Calculated properties

## H interstitial in amorphous In-Ga-Mg-O (In:Ga:Mg = 1:1:1), charge state -1, H forms a hydroxyl on an O with one Ga (1.87 Å) and two Mg neighbours (2.10, 2.20 Å), nearest other O 1.65 Å from H
r2SCAN results
remark: a learned potential made the glass; this method's wavenumbers just missed their lab check
harmonic O-H stretch wavenumber: 2965 cm-1
O-H bond length: 1.004 Å
Bader charge of H: 0.61 e